Simulation summary

Within r2SCAN, rhombohedral AgAl6Ba2Pd in R-3m, no. 166 is found to have a lightness (L*) of 79, a CIELAB a* of 0.00, a colour coordinate b* of -1 and a C* of 1.
orthorhombic GePdTi in Pnma, no. 62 was studied in r2SCAN, where its lightness (L*) equals 78, its CIELAB a* equals 0.00, its colour coordinate b* equals 2 and its C* equals 2.
rhombohedral Nb6ScSn5 in R-3m, no. 166 was studied in r2SCAN, where its lightness (L*) equals 75, its CIELAB a* equals 1, its colour coordinate b* equals 1 and its C* equals 1.
rhombohedral Sc3Se4 in R-3m, no. 166 was studied in r2SCAN+rVV10, where its lightness (L*) equals 59, its CIELAB a* equals 2, its colour coordinate b* equals -7 and its C* equals 7.
orthorhombic Ba2PdPt2 in Immm, no. 71 was studied in r2SCAN, where its lightness (L*) equals 71, its CIELAB a* equals -1, its colour coordinate b* equals 1 and its C* equals 1.
Within r2SCAN, orthorhombic CuGe8La4 in Pmm2, no. 25 is found to have a lightness (L*) of 76, a CIELAB a* of 1, a colour coordinate b* of 3 and a C* of 3.
hexagonal CrIr6W in P-6m2, no. 187 was studied in r2SCAN, where its lightness (L*) equals 82, its CIELAB a* equals -1, its colour coordinate b* equals -2 and its C* equals 2.
Within r2SCAN, tetragonal AlGa2Ni9 in P4/mmm, no. 123 is found to have a lightness (L*) of 86, a CIELAB a* of -3, a colour coordinate b* of 5 and a C* of 6.
tetragonal AgHf2In3 in P4/mmm, no. 123 was studied in r2SCAN, where its lightness (L*) equals 78, its CIELAB a* equals 2, its colour coordinate b* equals 0.00 and its C* equals 2.
Within r2SCAN+rVV10, monoclinic AuNb2Se6 in C2/m, no. 12 is found to have a lightness (L*) of 68, a CIELAB a* of -2, a colour coordinate b* of 1 and a C* of 3.
Within r2SCAN, orthorhombic AuY in Cmcm, no. 63 is found to have a lightness (L*) of 82, a CIELAB a* of -5, a colour coordinate b* of 13 and a C* of 14.
Within r2SCAN, monoclinic Au7Ga2Zn2 in C2/m, no. 12 is found to have a lightness (L*) of 86, a CIELAB a* of 0.00, a colour coordinate b* of 4 and a C* of 4.
Within r2SCAN, Mg4Pt2Zn in R-3m is found to have a lightness (L*) of 86, a CIELAB a* of 2, a colour coordinate b* of 9 and a C* of 9.
orthorhombic GaIn2Ni2 in Immm, no. 71 was studied in r2SCAN, where its lightness (L*) equals 76, its CIELAB a* equals 1, its colour coordinate b* equals 3 and its C* equals 4.
MgRuP in P-62m was studied in r2SCAN, where its lightness (L*) equals 74, its CIELAB a* equals -6, its colour coordinate b* equals 8 and its C* equals 10.
Within r2SCAN, orthorhombic GaHfW in Pmmn, no. 59 is found to have a lightness (L*) of 75, a CIELAB a* of 1, a colour coordinate b* of -3 and a C* of 3.
Within r2SCAN+rVV10, orthorhombic CsSe3V in C2221, no. 20 is found to have a lightness (L*) of 64, a CIELAB a* of 3, a colour coordinate b* of 11 and a C* of 12.
tetragonal As3BiLa2Pd4 in P-4m2, no. 115 was studied in r2SCAN, where its lightness (L*) equals 74, its CIELAB a* equals 0.00, its colour coordinate b* equals 1 and its C* equals 1.
Within r2SCAN, LiRhH3 in Pm-3m is found to have a lightness (L*) of 72, a CIELAB a* of 16, a colour coordinate b* of -7 and a C* of 17.
monoclinic BiIn3Sn2 in P21/m, no. 11 was studied in r2SCAN, where its lightness (L*) equals 92, its CIELAB a* equals 0.00, its colour coordinate b* equals -2 and its C* equals 2.
Within r2SCAN, NiSi2P3 in Imm2 is found to have a lightness (L*) of 71, a CIELAB a* of -2, a colour coordinate b* of -5 and a C* of 5.
Within r2SCAN, Pd8CuBi2 in C2/m is found to have a lightness (L*) of 81, a CIELAB a* of 1, a colour coordinate b* of 5 and a C* of 6.
SrScAg2 in P4/mmm was studied in r2SCAN, where its lightness (L*) equals 74, its CIELAB a* equals -6, its colour coordinate b* equals 3 and its C* equals 7.
tetragonal Cu2Pd5Y3 in P4/mbm, no. 127 was studied in r2SCAN, where its lightness (L*) equals 79, its CIELAB a* equals -1, its colour coordinate b* equals 8 and its C* equals 8.
Within r2SCAN, monoclinic N6Zr5 in C2/m, no. 12 is found to have a lightness (L*) of 46, a CIELAB a* of 2, a colour coordinate b* of -23 and a C* of 23.
tetragonal NbSc4Zn5 in P4/mmm, no. 123 was studied in r2SCAN, where its lightness (L*) equals 76, its CIELAB a* equals 1, its colour coordinate b* equals 1 and its C* equals 1.
orthorhombic CaIrMg in Pnma, no. 62 was studied in r2SCAN, where its lightness (L*) equals 78, its CIELAB a* equals 1, its colour coordinate b* equals 2 and its C* equals 2.
hexagonal Nb3RhS6 in P6322, no. 182 was studied in r2SCAN, where its lightness (L*) equals 67, its CIELAB a* equals -1, its colour coordinate b* equals 0.00 and its C* equals 1.
Ir2TaAl in P4/mmm was studied in r2SCAN, where its lightness (L*) equals 74, its CIELAB a* equals 0.00, its colour coordinate b* equals -2 and its C* equals 2.
trigonal AcAl2ScZn2 in P-3m1, no. 164 was studied in r2SCAN, where its lightness (L*) equals 77, its CIELAB a* equals 1, its colour coordinate b* equals -1 and its C* equals 1.
Within r2SCAN, orthorhombic Ag8Mg2Zn in Imm2, no. 44 is found to have a lightness (L*) of 95, a CIELAB a* of -3, a colour coordinate b* of 8 and a C* of 8.
Within r2SCAN, trigonal Ga2Ir2Si in P-3m1, no. 164 is found to have a lightness (L*) of 66, a CIELAB a* of 5, a colour coordinate b* of -10 and a C* of 11.